With PBE+D3(BJ), we obtain for Zn3In2Te6 [#156] a formation enthalpy of -0.27 eV/atom. With PBEsol, we obtain for ideal beta-cristobalite germanium dioxide [#227] (+2% (110) biaxial strain) an average of the two in-plane principal stresses (tension taken as positive) of 3.408 GPa. Calculations on a 2D slab of ordered MoSe1.5Te0.5 with r2SCAN (remark: doubtful) yield an electron affinity χ of 3.72 eV. With PET-OMAD-S (machine-learned potential), we obtain for Li2CrO4 [Cmcm] a lowest zone-centre optic mode frequency (negative when imaginary) of 80.42 cm⁻¹. Calculations on NiCu3 [#166] (+1% (0001) biaxial strain) with LDA yield an average volume per atom of 10.7 Å³ per atom. With PBE+D3(BJ), we obtain for TiSnNbTe6 [Cm] an average volume per atom of 27.3 Å³ per atom. With PET-MAD-S 1.6+D3(BJ) (machine-learned potential), we obtain for 4H-silicon carbide [#186] (-1% strain applied along the [0001] axis) a strain-induced change in total energy of 1.655 meV atom⁻¹ and a σ_uniaxial (tensile > 0) of -5.143 GPa. Calculations on GeMgO2 [#11] with r2SCAN yield an average volume per atom of 13.6 Å³ per atom. With PBE, we obtain for RbOH [Cmcm] (+1% biaxial strain in the (001) plane) an average volume per atom of 18.8 Å³ per atom. Calculations on AgCu3Ni2Sn2 [Pmm2] (-0.75% uniaxial strain along [100]) with r2SCAN yield a longest center-to-vertex distance in the Ag coordination polyhedron of 2.828 angstrom and a mean transverse strain ε_trans of 0.329 %. Calculations on HfSnSi2O8 [#119] (-2.4% (001) biaxial strain) with MACE-MPA-0 (machine-learned potential) yield a strain-induced change in total energy of 14.66 meV atom⁻¹ and an average of the two in-plane principal stresses (tension taken as positive) of -9.400 GPa. With PBE, we obtain for Zr10SiAsSb6 [#162] (uniaxial [0001] strain of +2%, laterally clamped) a D(E) averaged from about 0.4 eV below to about 0.4 eV above EF of 0.500 states/eV per atom.